{"formula": "KCr2Mn6O16", "sg": "P-1, triclinic", "xc": "DFT-r2SCAN", "maximum spin magnetic moment on a single atom [Bohr magnetons]": 2.990}
{"formula": "NiGa2O4", "sg": "R3m", "xc": "DFT-PBE", "maximum spin magnetic moment on a single atom [Bohr magnetons]": 1.481}
{"formula": "NaFeP2S7", "sg": "C2", "xc": "DFT-PBE", "maximum spin magnetic moment on a single atom [Bohr magnetons]": 0.960}
{"formula": "Li2MnSiO4", "sg": "Fmm2, orthorhombic", "case": "-1% biaxial strain parallel to (100)", "xc": "DFT-PBEsol", "maximum spin magnetic moment on a single atom [Bohr magnetons]": 4.334, "strain energy Es [meV per atom]": 1.330, "average of the two in-plane principal stresses (tension taken as positive) [GPa]": -1.712}
{"formula": "Rb2KNi3F9", "sg": "P4/mmm", "xc": "PBE+U", "maximum spin magnetic moment on a single atom [Bohr magnetons]": 1.860}
{"formula": "MnTe", "sg": "P63/mmc", "experimental value": "ordered moment = 5 μB (NiAs type, for Mn)", "xc": "DFT-HSE06", "maximum spin magnetic moment on a single atom [Bohr magnetons]": 4.342}
{"formula": "CdNiFe4O8", "sg": "R3m, rhombohedral", "case": "using the MgNiFe4O8 cell parameters", "xc": "DFT-HSE06", "remark": "doubtful", "maximum spin magnetic moment on a single atom [Bohr magnetons]": 4.227}
{"formula": "KNaCr2Se4", "sg": "C2/m, monoclinic", "case": "ferromagnetic", "xc": "vdW-DF-cx", "maximum spin magnetic moment on a single atom [Bohr magnetons]": 3.228}